ordered Mg0.375Cd0.375Zn0.25O (space group No. 25) by SevenNet-l3i5 (machine-learned potential) => volume per atom 11 Å^3/atom
wurtzite Si0.5Ge0.5 (space group No. 186) by DFT (LDA) => θD^el 459.6 K